Calculated properties

r²SCAN+rVV10 run on YPt2(100) [Fd-3m] on a Ni3Sn4(100) [C2/m] substrate finished: shortest nearest-neighbor distance across the interface = 2.49 Å
r²SCAN+rVV10 run on Ir2P(111) [Fm-3m] on a ZnO(0001)B [P6_3mc] substrate, fit 2 (remark: this method failed a lab check: work of separation) finished: work per unit area to separate the interface into two free surfaces = 1.81 J m⁻²